Computed values

At the r2SCAN on r2SCAN+rVV10 geometries level, a surface W atom (bonded to 10 W, and to 2 C and Hf of the adsorbate; 0.1 Å above the adsorbate-free surface's top heavy atom) beside reacted HfCp2Me2 (split into C10H10Hf (on W) and 2 × CH3 (on W)) on clean (110) surface of tungsten (coverage 0.88 per nm²) (remark: other products may be lower) shows a W Bader charge (ground state) of 0.26 e and a final-state Bader charge of W, including the core-hole charge of -0.35 e.